Simulation summary

gaseous Sn(NH2)2, name: diamidotin
functional: binary-encounter-Bethe (BEB) theory on Hartree-Fock orbitals with an ωB97M-V threshold
remark: this method missed its lab check
peak total electron-impact ionization cross section: 9.65 Å²

gaseous AlOCl, name: chlorooxoaluminium
functional: binary-encounter-Bethe (BEB) theory on Hartree-Fock orbitals with an ωB97M-V threshold
remark: this method missed its lab check
peak total electron-impact ionization cross section: 7.52 Å²

gaseous Sb(CF3), name: (trifluoromethyl)antimony
functional: binary-encounter-Bethe (BEB) theory on Hartree-Fock orbitals with an ωB97M-V threshold
remark: this method missed its lab check
peak total electron-impact ionization cross section: 8.28 Å²

gaseous Ru(NH3), name: ammineruthenium
functional: binary-encounter-Bethe (BEB) theory on G0W0 levels//ωB97X-D3(BJ)
remark: not checked against measurements; a ground state's spin is unsure
peak total electron-impact ionization cross section: 12.1 Å²
electron energy at the peak of the ionization cross section: 60 eV